{"compound": "tetragonal Ca2Pd3AgIn4", "space_group": "P-4m2, no. 115", "method": "PBEsol", "remark": "doubtful", "mean density of states in a window of roughly ±0.2 eV centred on E_F [states/eV per atom]": 0.468}
{"compound": "L12 Pt3Ag", "space_group": "Pm-3m", "system": "-0.5% uniaxial strain along [110]", "method": "PET-OMAD-S (machine-learned potential)", "strain energy [meV per atom]": 0.217, "longitudinal stress in uniaxial tension (+) or compression (−) [GPa]": -0.931}
{"compound": "In4NAs3", "space_group": "P3m1", "method": "r2SCAN+SOC", "mean density of states in a window of roughly ±0.2 eV centred on E_F [states/eV per atom]": 0.070}
{"compound": "tetragonal Ta2Ir", "space_group": "I4/mmm, no. 139", "method": "PET-OMat-S (machine-learned potential)", "volume [Å³ per atom]": 17.0}